Simulation summary

With DFT (LDA), we obtain for La/W co-substituted anatase TiO$_2$ with 2 La and 1 W on the Ti sublattice per 16 f.u. (lowest in energy of the arrangements tried, cell shape and volume relaxed, space group P1, parent anatase cell axes with a ≤ b) (remark: not checked against measurements; includes local shifts around the defects) an average polar displacement of Ti along a of 0.002 Å, an average b-axis polar displacement of titanium atoms of 0.009 Å and an average polar displacement of Ti along c of 0.010 Å.

With DFT (LDA), we obtain for B-doped anatase TiO$_2$ (3 B substituting for Ti and 1 interstitial B per 16 formula units) (lowest in energy of the arrangements tried, cell shape and volume relaxed, space group P1, parent anatase cell axes with a ≤ b) (remark: not checked against measurements; includes local shifts around the defects) an average polar displacement of Ti along a of 0.013 Å, an average b-axis polar displacement of titanium atoms of 0.035 Å, an average polar displacement of Ti along c of 0.003 Å and an ionic polarization calculated from formal charges of 12.3 μC cm⁻².

With r2SCAN+rVV10, we obtain for SrTiO$_3$ (perovskite, 8 f.u. cell, 6 Pb in place of Sr) (unstressed P4mm structure, one quasi-random configuration, a ≤ b ≤ c in pseudocubic notation) (remark: not checked against measurements; omits the quantum motion that keeps real SrTiO3 non-polar; includes local shifts around the defects) an average polar displacement of Ti along a of 0.000 Å, an average b-axis polar displacement of titanium atoms of 0.000 Å and an average polar displacement of Ti along c of 0.268 Å.

Calculations on a rutile TiO$_2$ supercell (16 formula units) with 1 Lu and 1 Ta substituting for Ti atoms (minimum-energy configuration among those examined, no residual stress, sp. gr. Cm, rutile parent-cell axes (a ≤ b)) with DFT-PBEsol (remark: not checked against measurements; the rutile cell can't hold a distortion that may lower it; functionals disagree on how polar it is; undoped rutile TiO2 comes out much too soft; includes local shifts around the defects) yield an average polar displacement of Ti along a of 0.007 Å, an average b-axis polar displacement of titanium atoms of 0.007 Å, an average polar displacement of Ti along c of 0.066 Å and an ionic polarization calculated from formal charges of 12.0 μC cm⁻².